According to r2SCAN+rVV10, the band of the C-H stretch of CH bonded to two C and Ru (5 modes per cell) at the reacting site before the step O-Ru(C5H5)* + H2O → O-Ru(OH)* + CpH (earlier: RuCp2 binds at O-H and loses Cp as CpH) on (101) surface of α-cristobalite SiO2 with 4.9 Q³ silanols/nm² (in-plane cell area of 1.6 nm²) (remark: not checked against measurements) has an infrared intensity (per cell, field normal to the surface) of 2.8 km/mol.
At the HSE06 on r2SCAN geometries level, an O atom (bonded to 3 In and 1 Zn; 3.02 Å from the defect) at an O vacancy holding one H (charge +1; as H on metal; the missing O was bonded to 3 In and 1 Zn; nearest metals In at 2.2 Å, In at 2.3 Å, Zn at 2.7 Å, In at 2.7 Å and Zn at 3.6 Å) in a-In–Ga–Zn–O with cation ratio In:Ga:Zn = 10:1:1 (remark: such values missed their lab check; a learned potential made the glass) shows a quadrupole coupling C_Q of ¹⁷O of -3.09 MHz.
At the r2SCAN level, an O atom (bonded to 4 In; 3.27 Å from the defect) at interstitial H (charge -1; as H on metal; nearest metals Zn at 1.7 Å, Zn at 1.9 Å, In at 2.3 Å, Ga at 2.4 Å and Zn at 3.1 Å) in a-In–Ga–Zn–O with cation ratio In:Ga:Zn = 5:1:3 (remark: such values missed their lab check; a learned potential made the glass; usually not the lowest form at this charge) shows a quadrupole coupling C_Q of ¹⁷O of 2.40 MHz and a field-gradient asymmetry η of 0.33.
According to harmonic transition-state theory on optB88-vdW//rev-vdW-DF2, the decomposition of surface-bound MoF6 to surface-bound MoF5 and F on Mo(110) already carrying 10.7 F adatoms per nm² (in-plane cell area 1.12 nm²) (remark: the same calculation in rev-vdW-DF2 missed its lab check on clean surfaces' barriers; the layer rearranges into a higher form than its reference, and a lower one may exist; an adsorbed state may be short-lived; it may split as it lands; the layer has a lower arrangement that the search missed; DFT didn't follow the whole path) has a log10 of the backward rate constant in s⁻¹ (300 °C, per site at unit coverages) of 2.4.
According to r2SCAN+rVV10 with HSE06 band edges, a rhodium-for-gallium substitution (RhGa) in GaSb (remark: an unsure finite-size correction; a lower state may be missing) has a zero phonon line (hole capture at charge -1) of 0.57 eV, a relaxation energy (hole capture at charge -1) of 0.10 eV, a mean phonon energy (hole capture at charge -1) of 18 meV, a lower bound on the Huang Rhys factor (hole capture at charge -1) of 5.6, a classical barrier to nonradiative capture (hole capture at charge -1) of 0.56 eV and an emission width at 300 K (hole capture at charge -1) of 0.17 eV.
At the transition-state theory on HSE06-D3(BJ)//r2SCAN+rVV10 with a CCSD(T) cluster correction level, the etch step (*N)2(*NH)Ge(NH2) + HF(g) + H2O(g) → (*N)2(*NH)GeF + H2O(g) + NH3(g) (HF replacing NH2, with H2O as the proton's relay; Ge in place of the reacting Si atom) on NH2/NH-terminated β-Si3N4(0001) (6.0 NH2/nm², 6.0 NH/nm²) (simulation cell of 1.50 nm²) (remark: r2SCAN+rVV10 missed its lab check on barriers) shows a log10 of the rate constant of crossing the barrier in s⁻¹ (from the adsorbed state, 25 °C) of -7.5, a log10 of the rate constant of crossing the barrier in s⁻¹ (from the adsorbed state, 250 °C) of 1.2 and a log10 of the rate constant of crossing the barrier in s⁻¹ (from the adsorbed state, 600 °C) of 5.8.
According to r2SCAN+rVV10, a C atom (in C2H6ClSi; bonded to 3 H and Si; one of 2 alike) of reacted SiMe2Cl2 (split into C2H6ClSi (on Si and Ti) and Cl (on Ti)) on clean C54-TiSi2(001) slab (coverage 0.64 × 10¹⁴ cm⁻²) (remark: the thin slab distorts; the surface is metastable, as it has a lower form; other products may be lower) has a bond length C-H of 1.09 Å, a bond length C-Si of 1.86 Å and a height above the adsorbate-free surface's top heavy atom of 3.5 Å.
At the PBEsol on r2SCAN geometries level, a germanium-for-platinum substitution (GePt) in PtAl2 (Fm-3m, no. 225) (remark: not checked against measurements) shows a solution energy (against bulk Ge and bulk Pt) of 1.85 eV.